Simulation summary

1. Sc3Cu2Zn in P4/mmm, tetragonal: rMS-RPBEl formation energy per atom -0.32 eV/atom
2. Hf2MnRh in P4/mmm, tetragonal: PET-OMat-S (machine-learned potential) formation energy per atom -0.61 eV/atom
3. Zn4S3Te in P-4m2, tetragonal: DFT-HSE06 (remark: doubtful: it includes the strain energy of another functional's geometry) formation energy per atom -0.84 eV/atom
4. WMo5 in P-3m1, trigonal: PET-OMat-S (machine-learned potential) formation energy per atom 0.00 eV/atom
5. Mg4Sc3Ag in Im-3m, cubic: DFT-r2SCAN formation energy per atom -0.04 eV/atom
6. LiRhSSe in R3m, rhombohedral: DFT-r2SCAN formation energy per atom -0.86 eV/atom
7. MgHfO3 in R-3, rhombohedral: MS0 formation energy per atom -3.38 eV/atom
8. I3BrCl4 in Pm, monoclinic: r2SCAN+D3(BJ) formation energy per atom -0.34 eV/atom
9. Ge2C3 in C2/m, monoclinic: mBEEF (remark: doubtful: it includes the strain energy of another functional's geometry) formation energy per atom 0.95 eV/atom
10. Nb3AsN in Pm-3m, cubic: r2SCAN+D3(BJ)-ATM+SOC formation energy per atom -0.59 eV/atom
11. TiSi2C3 in P3m1, trigonal: DFT-PBEsol formation energy per atom -0.14 eV/atom
12. GaBNP in Pmc21, orthorhombic: DFT-r2SCAN formation energy per atom -0.39 eV/atom